First-principles data

- BaRh<sub>3</sub>B<sub>2</sub> [P6/mmm]: r2SCAN density of states within about 0.2 eV of the Fermi energy 0.289 states/eV per atom
- CoSn<sub>2</sub> (cobalt distannide) [I4/mcm], ε_[100] = -1.2%, uniaxial: HSE06 density of states within about 0.2 eV of the Fermi energy 0.317 states/eV per atom, strain energy per atom 1.794 meV/atom, tension-positive uniaxial stress -2.748 GPa